Calculated properties

Pb4MnSb6S14 (P21/c) was studied in hybrid DFT (HSE06), where its theoretical direct gap E_g^dir equals 1.79 eV and its theoretical band gap with SOC equals 1.73 eV. Within hybrid DFT (HSE06), K4OIBr (I4mm, no. 107) is found to have a theoretical direct gap E_g^dir of 2.37 eV, a theoretical band gap with SOC of 2.36 eV and a theoretical minimum vertical band gap in the presence of SOC of 2.36 eV. C16H12N2O4S (P-1, no. 2) was studied in r²SCAN+rVV10, where its theoretical direct gap E_g^dir equals 2.79 eV. C6H6FN (Pca21, no. 29) was studied in hybrid DFT (HSE06), where its theoretical direct gap E_g^dir equals 3.63 eV and its theoretical band gap with SOC equals 3.63 eV. C8H7ClO (P212121, no. 19) was studied in hybrid DFT (HSE06), where its theoretical direct gap E_g^dir equals 4.12 eV and its theoretical band gap with SOC equals 4.11 eV. Within hybrid DFT (HSE06), Rb3CuCd2F9 (C2/m) is found to have a theoretical direct gap E_g^dir of 4.05 eV. Within hybrid DFT (HSE06), CoCl3F4 (P-1, no. 2) is found to have a theoretical direct gap E_g^dir of 0.59 eV. Within r²SCAN+rVV10, TlBaZnBr5 (C2/c) is found to have a theoretical direct gap E_g^dir of 4.34 eV and a theoretical band gap with SOC of 3.97 eV. lanthanum yttrium oxide (LaYO3) (P21/m, no. 11) was studied in GW (G0W0 from r²SCAN), where its theoretical direct gap E_g^dir equals 4.58 eV, its quasi-particle pole strength at the valence band top equals 0.76, its quasiparticle weight at the conduction band minimum equals 0.85, its theoretical band gap with SOC equals 4.58 eV and its theoretical minimum vertical band gap in the presence of SOC equals 4.58 eV. CsSc2F7 (Cmmm, no. 65) was studied in hybrid DFT (HSE06), where its theoretical direct gap E_g^dir equals 8.20 eV and its theoretical band gap with SOC equals 7.92 eV. Within hybrid DFT (HSE06), SrCaMgBi2 (Cmc21, no. 36) is found to have a theoretical direct gap E_g^dir of 0.87 eV, a theoretical band gap with SOC of 0.15 eV and a theoretical minimum vertical band gap in the presence of SOC of 0.41 eV. C7H11N3O3 (P-1, no. 2) was studied in r²SCAN+rVV10, where its theoretical direct gap E_g^dir equals 2.15 eV. Sr8ON4 (F-43m, no. 216) was studied in hybrid DFT (HSE06), where its theoretical direct gap E_g^dir equals 1.03 eV and its theoretical band gap with SOC equals 0.85 eV. Within hybrid DFT (HSE06), CaTi2O4 (Cmcm, no. 63) is found to have a theoretical direct gap E_g^dir of 2.08 eV. Within r²SCAN+rVV10, NaBaIF2 (P4mm, no. 99) is found to have a theoretical direct gap E_g^dir of 4.91 eV and a theoretical band gap with SOC of 4.58 eV. Be3P2 (P42/nmc) was studied in hybrid DFT (HSE06), where its theoretical direct gap E_g^dir equals 1.41 eV and its theoretical band gap with SOC equals 1.39 eV. Within r²SCAN+U+rVV10, InTiVI6 (C2) is found to have a theoretical direct gap E_g^dir of 0.94 eV and a theoretical band gap with SOC of 0.80 eV. Within hybrid DFT (HSE06), NaCd2Zn2As3 (R-3m, no. 166) is found to have a theoretical direct gap E_g^dir of 0.43 eV, a theoretical band gap with SOC of 0.32 eV and a theoretical minimum vertical band gap in the presence of SOC of 0.32 eV. Within hybrid DFT (HSE06), BaGd2ZnO5 (Pnma, no. 62) is found to have a theoretical direct gap E_g^dir of 4.57 eV. Within hybrid DFT (HSE06), NaBa2Ni3O6 (C2/m, no. 12) is found to have a theoretical direct gap E_g^dir of 1.94 eV. Ca4SiN4 (P-1) was studied in hybrid DFT (HSE06), where its theoretical direct gap E_g^dir equals 2.77 eV and its theoretical band gap with SOC equals 2.69 eV. PtGeSe4 (C2/m, no. 12) was studied in hybrid DFT (HSE06), where its theoretical direct gap E_g^dir equals 1.31 eV, its theoretical band gap with SOC equals 0.93 eV and its theoretical minimum vertical band gap in the presence of SOC equals 1.25 eV. Rb3La2NdTe6 (C2/m, no. 12) was studied in r²SCAN+rVV10 (remark: 4f levels left out), where its theoretical direct gap E_g^dir equals 2.18 eV. C8H10CuN4O6 (P-1, no. 2) was studied in hybrid DFT (HSE06), where its theoretical direct gap E_g^dir equals 3.34 eV.